Within r2SCAN+rVV10, amorphous Ta70Ti30 oxide (remark: a learned potential made the glass) is found to have an electronic dielectric constant of 4.61 and a static dielectric constant of 22.7. Within r2SCAN+rVV10, glassy Al-Si-O-N (cation ratio Al:Si = 50:50, N/(N+O) = 0.5) (remark: a learned potential made the glass) is found to have an electronic dielectric constant of 3.38 and a static dielectric constant of 8.67. amorphous Al61P25Si14 oxide was studied in r2SCAN+rVV10 (remark: a learned potential made the glass), where its electronic dielectric constant equals 2.48 and its static dielectric constant equals 5.82. Within r2SCAN+rVV10, glassy In–As–Se (5 at.% In, 32 at.% As and 63 at.% Se) (remark: a learned potential made the glass) is found to have an electronic dielectric constant of 8.59 and a static dielectric constant of 14.4. amorphous Bi50La50 oxide was studied in r2SCAN+rVV10 (remark: a learned potential made the glass), where its electronic dielectric constant equals 4.59 and its static dielectric constant equals 23.8. Within r2SCAN+rVV10, amorphous Ta89Y11 oxide (remark: a learned potential made the glass) is found to have an electronic dielectric constant of 4.27 and a static dielectric constant of 19.2. Within r2SCAN+rVV10, glassy Si0.36B0.35Al0.29Ox (remark: a learned potential made the glass) is found to have an electronic dielectric constant of 2.29 and a static dielectric constant of 4.68. Within r2SCAN+rVV10, glassy Al0.5Si0.3Y0.2Ox (remark: a learned potential made the glass) is found to have an electronic dielectric constant of 2.79 and a static dielectric constant of 8.27. amorphous In72Hf28 oxide was studied in r2SCAN+rVV10 (remark: a learned potential made the glass), where its electronic dielectric constant equals 4.40 and its static dielectric constant equals 18.6. Within r2SCAN+rVV10, glassy Si0.57B0.24Al0.19Ox (remark: a learned potential made the glass; the cells have voids) is found to have an electronic dielectric constant of 2.23 and a static dielectric constant of 4.22. amorphous In56Zn44 oxide was studied in r2SCAN+rVV10 (remark: a learned potential made the glass), where its electronic dielectric constant equals 4.51 and its static dielectric constant equals 14.6. glassy hafnium titanium oxide (Ti/(Hf+Ti) = 0.36) was studied in r2SCAN+rVV10 (remark: a learned potential made the glass), where its electronic dielectric constant equals 4.73 and its static dielectric constant equals 22.2.